HgZnSTe (P3m1), +0.75% biaxial strain in the (0001) plane; r2SCAN; strain energy 0.886 meV/atom; direction-averaged in-plane stress σip (positive for tension) 0.736 GPa